First-principles data

Compound & Space group & Case & Method & Result \\
\hline
Mg1 Se2 Sr1 & R$\bar{3}$m & - & DFT-PBEsol & low-frequency dielectric constant 14.2 \\
Au4 Sb1 Sn1 & R3 & - & DFT-r2SCAN & formation energy per atom 0.05 eV/atom \\
GaAl2InO6 & R3 & +0.75% shear strain between [1-100] and [0001] & DFT-r2SCAN & theoretical energy gap 3.95 eV \\
C1 Ge1 Si2 & P$\bar{4}$m2 & (001) in-plane biaxial strain of +1% & PBE+D3(BJ) & lowest optical phonon frequency at Γ (imaginary shown as negative) 145.1 cm-1 \\